Simulation summary

monoclinic CrP$_3$O$_9$ (chromium metaphosphate) [#15]
functional: r²SCAN+U
splitting between the top valence band and the next same-spin band: 0.00 eV

trigonal Bi$_2$Hg [#164]
functional: r²SCAN+rVV10
mean atomic volume: 32.1 Å^3/atom